DFT results

Calculations on C4H4I2ZnN2 [Imma, #74] (at 3 gigapascals) with rVV10 yield a computed smallest direct gap of 1.266 eV.

Calculations on WC-type zirconium monotelluride (ε = +3% along [1-100], all other strain components zero) with DFT (r2SCAN) yield a mean distance to the nearest neighbour of 2.948 Å, a shortest distance from Te to its first shell of neighbours of 2.948 Å and a longest distance from Te to its first shell of neighbours of 2.963 Å.

With PET-OMAD-S (machine-learned potential), we obtain for Sn4GeTe5 [I4/mmm] a formation energy of -0.24 eV/atom.

With DFT-LDA, we obtain for LiNbIrAl [F-43m] a lowest optical phonon at the zone centre (negative if imaginary) of 203.1 cm⁻¹.

Calculations on Sn3Si5C8 [P3m1] with hybrid DFT (HSE06) yield a computed band gap of 0.00 eV.

Calculations on Pb2CdS3 [Immm, #71] with hybrid DFT (HSE06) yield a computed band gap of 1.09 eV.

Calculations on CaCu2In [R-3m, #166] with DFT-LDA yield a formation energy of -0.20 eV/atom.

With HSE06@PBE, we obtain for YAuO2 [P63/mmc] (+1% biaxial strain in the (0001) plane) a computed band gap of 3.42 eV.